Calculated properties

## SiO₂(101) (α-cristobalite, 4.9 single silanols/nm²), band of the O-H stretch of OH bonded to Hf (the 2nd highest in wavenumber of 3 such; one mode per cell) at the reacting site before the step Hf-O-H* + InMe3 → Hf-O-InMe2* + CH4 (earlier: HfCl4 binds at O-H and loses Cl as HCl, then H2O replaces the grafted group's Cl with OH, releasing HCl (three times)), computational cell 1.6 nm² in area
DFT (PBEsol) results
remark: not checked against measurements
infrared intensity (per cell, field normal to the surface): 0.8 km/mol